We ran mBJ on tetragonal BaSrZrSnO₆ in I-4, no. 82 (remark: doubtful) and found that its directional harmonic mean hole mass ⟨1/m_h*⟩⁻¹ is 2.671 m0.

When V_P⁰ (site 6 of 6) in trigonal ordered Ga₀.₅Al₀.₅P in P3m1, no. 156 (cell size N_atoms = 36) is calculated with rSCAN (remark: doubtful), the total magnetic moment per cell is 0.500 μ_B and the maximum local spin moment is 0.054 μ_B.